First-principles data

1. tetragonal Al4CuNbRuTi [P-4m2], +1.5% [100] uniaxial strain: DFT-PBE unit-cell parameter c 16.04 Å, ρ_calc 5.611 g/cm3, ⟨d_NN⟩ 2.732 Å, shortest Nb–X distance (X in the first shell) 2.733 Å, maximum first-shell bond length around niobium 2.884 Å, average lateral strain -0.543 %
2. rhombohedral lead hexafluorosilicate [R-3], (10-10) plane strained biaxially by +1%: DFT (LDA) unit-cell parameter c 14.08 Å, ρ_calc 5.725 g/cm3, ⟨d_NN⟩ 1.779 Å, shortest Pb–X distance (X in the first shell) 2.455 Å, maximum first-shell bond length around lead 2.468 Å, out-of-plane strain ε_⊥ for the (10-10) orientation -0.901 %